DFT results

We ran PBEsol on polar orthorhombic (Pca21) HfO2 with Ca on 3.12% of the cation sites and compensating vacancies on 1.56% of the O sites (biaxially strained (+1%) (111) film, one Hf31CaO63 special quasi-random supercell, monodomain state, direction 1 the long axis and direction 3 the polar axis, with P measured from fluorite) (remark: not checked against measurements) and found that its d33,f (clamped film, out-of-plane) is -1.23 pm/V.
When a free-standing (-111) slab of monoclinic (P21/c) HfO2 with 6 cation layers (bare, doped with 1 Nb for Hf and 1 N for O per 44 Å² cell, dopants in the outermost cation layer) is calculated with one-shot HSE06 on r2SCAN+rVV10 orbitals and geometries (remark: the same calculation in r2SCAN+rVV10 missed its lab check), the segregation energy from the film's middle (negative if favorable) is -0.513 eV per Nb.
We ran HSE06 on r2SCAN geometries on a Zn atom (bonded to 4 O at 1.93 to 2.07 Å) (the higher in coupling of 2 such) in reduced-density amorphous InGaZnO4 (ρ = 5.53 g cm⁻³) (melt-quench model no. 7, without defects) (remark: such values missed their lab check; a learned potential made the glass) and found that its ⁶⁷Zn NMR quadrupolar coupling parameter C_Q is 20.7 MHz.
When the reaction Ru(EtCp)(dmpd)* → Ru(EtCp)* + dmpd* on Ru(10-15) (dmpd: 2,4-dimethylpentadienyl) is calculated with harmonic transition-state theory on RPBE//rev-vdW-DF2 (remark: the barrier may be far too high, as the path may not begin at the reactant's lowest pose), the log₁₀ of the forward rate constant k_f (s⁻¹) at 200 °C is 4.7, the log₁₀ of the forward rate constant k_f (s⁻¹) at 300 °C is 6.1, the log₁₀ of the forward rate constant k_f (s⁻¹) at 400 °C is 7.1, the base-10 logarithm of the per-site reverse rate constant in s⁻¹ at 300 °C and unit coverages is -11.1 and the log10 of the reaction probability per gas-surface collision at 300 °C is 0.0.
When an In atom (neighbours O at 2.14, 2.16, 2.18, 2.30, 2.39 and 2.54 Å; nearest metal In at 3.04 Å; 4.88 Å from the defect) at an O vacancy (charge +1; the missing O was bonded to 3 In and 1 Ga; nearest metals In at 2.0 Å, In at 2.2 Å, In at 2.3 Å, Ga at 2.9 Å and Zn at 3.2 Å) in amorphous In-Ga-Zn oxide (In:Ga:Zn = 3:1:2) is calculated with HSE06 on r2SCAN geometries (remark: a learned potential made the glass; this form is never the stable one in HSE06), the s-orbital spin population in the atom's PAW sphere is 0.002 electrons, the α minus β p-electron population in the atom's PAW sphere is 0.000 electrons and the d component of the site-projected spin magnetisation (PAW sphere) is 0.000 electrons.
When a regular Hf-O bond near the interface of HfO2/nitrided SiO2 on Si(001) (1.1 Å into the amorphous SiO2 from interface 2, the first interface of SiO2 with HfO2, total charge 0, reaction: Hf-O + H2O → Hf-OH + H-O) is calculated with HISS (remark: one path at one site in one model; no saddle lies above both ends; not checked against measurements), the E_a (forward) is 2.18 eV.
We ran r2SCAN on a Zn atom (neighbours O at 1.94, 1.94, 1.98 and 2.07 Å; nearest metal Ga at 2.97 Å; 2.38 Å from the defect) at interstitial H (charge +1; as a hydroxyl; nearest metals Zn at 2.4 Å, Zn at 2.5 Å, In at 2.6 Å, Zn at 2.7 Å and Zn at 3.0 Å) in amorphous multicomponent oxide with In, Ga and Zn cations in a mole ratio of 1:3:2 (remark: such values missed their lab check; a learned potential made the glass) and found that its ⁶⁷Zn NMR quadrupolar coupling parameter C_Q is -18.3 MHz and its asymmetry η_Q of the quadrupole coupling tensor is 0.77.
We ran PBE0-D3(BJ)//ωB97X-D3(BJ) on the homogeneous gas reaction YCl3 + H → YCl2 + HCl (abstraction by H) (remark: the same calculation in ωB97M-V missed its lab check on transition metals' reaction enthalpies) and found that its enthalpy change of the reaction at 298 K is 82.8 kJ mol⁻¹.
When a sulfur-on-silicon substitution in FeSi-type RuSi in P213 is calculated with DD-RSH-CAM (remark: an unsure finite-size correction; spin-orbit coupling matters here, and is left out; a less sure level; a charge may not be stable; this method missed its lab check), the E(+/2+) - E_VBM is 0.21 eV and the E_CBM - E(+/2+) is 0.26 eV.
When the reaction TaH2(Cp)* → TaH2* + (Cp)* on Si-terminated TaSi2(10-12) is calculated with rev-vdW-DF2 (remark: this method puts whole depositions too far uphill; the surface itself rearranges), the ΔE of reaction with adsorbates at infinite separation is 1.97 eV.
We ran LAK on r2SCAN geometries on a Zn atom (bonded to 4 O; 2.72 Å from the defect) at an O vacancy holding two H (charge 0; as two H on metals; the missing O was bonded to 3 In; nearest metals In at 2.1 Å, In at 2.1 Å, In at 2.1 Å, Ga at 3.2 Å and Zn at 3.7 Å) in amorphous In-Ga-Zn oxide (In:Ga:Zn = 1:2:1) (remark: such values missed their lab check; a learned potential made the glass) and found that its ⁶⁷Zn NMR quadrupolar coupling parameter C_Q is -24.5 MHz.
When the reaction Ru(tmm)(CO)3 → Ru(tmm)(CO)2* + CO (Ru(tmm)(CO)3 = tricarbonyl(trimethylenemethane)ruthenium) at a full inhibitor layer of aniline (bound by aniline + OH* → C6H6N* + H2O; 4.2 per nm²), less one molecule per cell, on Cu2O(100) with bridging OH at an areal density of 5.6/nm², standing in for copper's native oxide (lateral cell area: 1.43 nm²) is calculated with optB88-vdW//r2SCAN+rVV10 (remark: not checked against measurements), the reaction energy to the adsorbed products, relative to the separated reactants is 1.07 eV and the net reaction energy with reactants and products at infinite separation is 1.29 eV.
We ran optB88-vdW//r2SCAN+rVV10 on the reaction Mo(MeCp)(CO)2(NO) → Mo(MeCp)(CO)2(NO)* (between the inhibitors; Mo(MeCp)(CO)2(NO) = dicarbonyl(methylcyclopentadienyl)(nitrosyl)molybdenum) at a full inhibitor layer of butanethiol (bound by BuSH → C4H9S* + ½ H2; 5.9 per nm²), less one molecule per cell, on bare Mo(110) (1.54 nm² cell) (remark: not checked against measurements; the inhibitors move aside, over an unknown barrier; the top may be a constrained point on the way into the layer) and found that its saddle-point energy relative to the isolated reactants is 0.54 eV and its barrier height measured from the adsorbed state is 1.12 eV.
When the step in which adsorbed Rh(CH2CHCH2) and adsorbed O react to give adsorbed Rh(CH2CHCH) and adsorbed OH on Rh(111) is calculated with harmonic transition-state theory on optB88-vdW//rev-vdW-DF2 (remark: the same calculation in rev-vdW-DF2 missed its lab check on barriers), the log₁₀(k_1/s⁻¹), forward step, per site with θ = 1 for each adsorbed reactant, T = 200 °C is -0.9, the log₁₀(k_1/s⁻¹), forward step, per site with θ = 1 for each adsorbed reactant, T = 300 °C is 1.4, the log₁₀(k_1/s⁻¹), forward step, per site with θ = 1 for each adsorbed reactant, T = 400 °C is 3.1 and the base-10 logarithm of the per-site reverse rate constant in s⁻¹ at 300 °C and unit coverages is 3.1.
We ran rev-vdW-DF2//r2SCAN+rVV10 on an inhibitor layer of 1-octanethiol (bound by OctSH → C8H17S* + ½ H2) on clean Cu(111) (lateral cell area: 1.48 nm²) (remark: r2SCAN+rVV10 missed its lab check on layers' densities and losses) and found that its stepwise reaction energy per added molecule for a coverage increase from 0 to 0.7 molecules/nm² is -1.60 eV, its stepwise reaction energy per added molecule for a coverage increase from 0.7 to 1.3 molecules/nm² is -1.75 eV, its stepwise reaction energy per added molecule for a coverage increase from 1.3 to 2 molecules/nm² is -1.68 eV, its stepwise reaction energy per added molecule for a coverage increase from 2 to 2.7 molecules/nm² is -1.33 eV, its stepwise reaction energy per added molecule for a coverage increase from 2.7 to 3.4 molecules/nm² is -1.56 eV and its stepwise reaction energy per added molecule for a coverage increase from 3.4 to 4 molecules/nm² is -1.87 eV.
When an iron-on-strontium substitution in cubic SrTiO3 is calculated with r2SCAN, the net atomic charge of Fe from Bader analysis, defect charge state +2 is 1.86 e, the net atomic charge of Fe from Bader analysis, defect charge state +1 is 1.80 e, the net atomic charge of Fe from Bader analysis, defect charge state 0 is 1.45 e and the net atomic charge of Fe from Bader analysis, defect charge state -1 is 1.22 e.